{"compound": "sapphire (Al2O3)", "system": "(Si_Al + Ca_Al) complex, charge -1, spin 1/2, about C1 symmetry, nucleus: O with 3 Al at 1.79 to 1.93 Å, 2.29 Å from the atom with the most spin", "method": "r2SCAN on HSE06 geometries", "remark": "this charge is never the stable one", "CQ(¹⁷O) [MHz]": 2.33, "N↑ − N↓ in the atom's Voronoi cell [electrons]": 0.107}
{"compound": "monoclinic HfO2", "space_group": "P21/c", "system": "(O_i + Ti_Hf) complex, charge -1, spin 1/2, about C1 symmetry, nucleus: O with 3 Hf at 2.05 to 2.10 Å, 4.43 Å from the atom with the most spin", "method": "r2SCAN on HSE06 geometries", "remark": "this charge is never the stable one; the sign means little, as η is near 1", "CQ(¹⁷O) [MHz]": -0.70}